DFT results

Q: What does GGA-PBEsol give for GaAl2BAs4 in P3m1?
A: The formation energy from the elements is -0.14 eV per atom.

Q: What does PET-OMat-S (machine-learned potential) give for VNi2Ga in P4/mmm?
A: The formation energy from the elements is -0.26 eV per atom.

Q: What does LDA give for ordered In0.2Al0.8N in I-4?
A: The formation energy from the elements is -1.40 eV per atom.

Task: estimate the MS2 result for HfZr2Al in P4/mmm (remark: doubtful: it includes the strain energy of another functional's geometry).
Answer: formation energy from the elements -0.28 eV per atom

Q: What does MACE-MPA-0 (machine-learned potential) give for ordered Sc0.4Al0.6N in Imm2?
A: The formation energy from the elements is -1.46 eV per atom.

Task: estimate the r²SCAN result for CsH2SI in Pmma.
Answer: formation energy from the elements -0.85 eV per atom

Task: estimate the HSE result for GaZn5 in P-3m1 (remark: doubtful: it includes the strain energy of another functional's geometry).
Answer: formation energy from the elements 0.05 eV per atom

Q: What does GGA-PBEsol give for SrCaBi2F10 in C2?
A: The formation energy from the elements is -3.05 eV per atom.